Simulation summary

GGA-PBEsol predicts that B$_6$As$_5$Sb in No. 8 (on the lattice of B6P5Sb) has a mean distance to the nearest neighbour of 1.986 Å and a mean distance from the As site to its 4 nearest neighbours of 1.993 Å.

r²SCAN predicts that Au$_2$HgGeS$_4$ in No. 121 (on the lattice of Ag2HgGeS4) has a mean distance to the nearest neighbour of 2.371 Å and a mean distance from the Au site to its 4 nearest neighbours of 2.513 Å.